DFT results

Ge3Si3N8 [P31c, No. 159], H(i)^0, cell size N_atoms = 28 by DFT (PBE) → maximum host-atom displacement 0.094 Å
KCaCO3F [P-6m2, No. 187], Ca(i)^0, cell size N_atoms = 28 by DFT (PBE) → maximum host-atom displacement 2.821 Å
InPS4 [I-4, No. 82], V(S)^0, cell size N_atoms = 30 by DFT (LDA) → maximum host-atom displacement 0.660 Å
ferroelectric lithium niobate [R3c, No. 161], Li(i)^0, cell size N_atoms = 40 by DFT (PBE) → maximum host-atom displacement 0.436 Å
LiSb [P4/mmm, No. 123], H(i)^0, cell size N_atoms = 32 by DFT (r2SCAN) → maximum host-atom displacement 0.100 Å
cubic Laves phase YRh2, H(i)^0, cell size N_atoms = 24 by DFT (PBEsol) → maximum host-atom displacement 0.080 Å
antimony sulfobromide [Pnma, No. 62], Br(i)^0, cell size N_atoms = 24 by PBE+D3(BJ) → maximum host-atom displacement 0.890 Å
spinel GeFe2O4, V(O)^0, cell size N_atoms = 28 by DFT (PBEsol) → maximum host-atom displacement 0.305 Å